Simulation summary

TaWSiC3 (space group Cm, monoclinic); DFT (PBEsol); Debye temperature from elastic wave velocities: 433.4 K
(110) Ti3Nb2C2N3 surface (space group I4/mmm, tetragonal), 8.6 Å film; r2SCAN meta-GGA; average nearest-neighbor distance ⟨dNN⟩: 2.086 angstrom; slab thickness between the outermost nuclei: 6.706 angstrom; closest atom–atom distance: 1.983 angstrom
K2Na2Ag2SbBi (space group Pm, monoclinic); WC (remark: doubtful: it includes the strain energy of another functional's geometry); formation energy per atom: -0.30 eV atom⁻¹
KBaBi, (11-20) film, about 12 Å thick; HSE06 hybrid DFT; electron affinity: 2.31 eV
Ge2ZrF8 (space group C2/m, monoclinic); r2SCAN+rVV10 (remark: doubtful); directionally averaged hole effective mass (harmonic mean): 1.640 m_e
rhombohedral graphite (carbon) (space group R-3m, rhombohedral), substitutional Ge dopant (Ge_C), 1 in 50; r2SCAN+rVV10; length of lattice vector a: 2.476 angstrom; lattice parameter c: 10.21 angstrom; mean distance between the dopant and its 3 nearest neighbours: 1.794 angstrom
WFeIr6 (space group P4/mmm, tetragonal), neutral W vacancy defect (Vac_W), 32-atom cell; PBEsol+DMFT; largest long-lived d-shell local moment in the paramagnetic state: 1.958 Bohr magnetons; maximum equal-time d-shell moment: 2.477 Bohr magnetons
Fe6IrGa (space group R-3m, rhombohedral), neutral Fe on the Ga site (Fe_Ga), 32-atom cell, from the pure elements; DFT (PBEsol); E_form: 0.47 eV
Pd3Al (space group P4/mbm, tetragonal), Zn-on-Pd substitution (Zn_Pd) (site 1 of 3), 1 in 24; DFT (PBEsol); substitution energy: -0.54 eV
LiLa2FeO6 (space group R-3, rhombohedral), K-on-La substitution (K_La), 1 in 8; HLE16 (remark: not the ground state); cell spin magnetic moment: 14 Bohr magnetons; maximum local spin moment: 2.748 Bohr magnetons
CdSnSCl2 (space group Cmcm, orthorhombic); rev-vdW-DF2; formation energy per atom: -1.00 eV atom⁻¹
(11-20) Sc4Pd2NiZn surface (space group R-3m, rhombohedral), 9.2 Å film; optPBE-vdW; work function: 3.64 eV
(110) Hf4C3N surface (space group P4/mmm, tetragonal), 9.2 Å film; rev-vdW-DF2 (remark: doubtful: it includes the strain energy of another functional's geometry); E_surf: 2.15 J/m²
TiTa4NbGe3 (space group R3); r2SCAN meta-GGA (remark: doubtful: the cell is unstable against strain in DFT); elastic stiffness coefficient c11: 170.0 GPa; elastic stiffness coefficient c12: 141.5 GPa; elastic stiffness coefficient c13: 142.3 GPa; elastic stiffness coefficient c33: 260.5 GPa; elastic stiffness coefficient c44: 68.63 GPa
Pd2Ni (space group I4/mmm), (001) surface, 10.9 Å film; WC; DOS near EF (about ±0.2 eV): 1.483 states/eV per atom; spin polarisation in the vicinity of the Fermi level: -67.63 %; maximum local spin moment: 0.900 Bohr magnetons
Pt2Ni6Ge3Si5 (space group Pm, monoclinic), neutral B interstitial defect (B_i), 32-atom cell, from the pure elements; r2SCAN meta-GGA; E_form: 1.82 eV